Simulation summary

With LAK on r2SCAN geometries, we obtain for CdTe (F-43m) with Cl on 6.25% of the Te sites (9.0×10²⁰ cm⁻³) (periodic array of neutral dopants, at the undoped r2SCAN+rVV10 lattice, no spin-orbit coupling) (remark: not checked against measurements; the mass is rough, as the band is strongly mixed) a band velocity at the Fermi surface normalized to the undoped band's (corrected for the dopant array's band folding) of 0.96.

Calculations on CdTe (F-43m) at a substitutional Br doping level of 4.5×10²⁰ cm⁻³ (Te-site dopant fraction x = 3.12%) (periodic impurity array (q = 0), undoped r2SCAN+rVV10 latt. params., w/o SOC) with r²SCAN (remark: not checked against measurements) yield a band velocity at the Fermi surface normalized to the undoped band's (corrected for the dopant array's band folding) of 0.96, a Bloch spectral weight of the unfolded band at the Fermi level EF of 85 %, a site-projected band weight on Br (Fermi surface) of 2.6 % and a Fermi-surface band character from the original atom on the dopant site, before substitution of 1.7 %.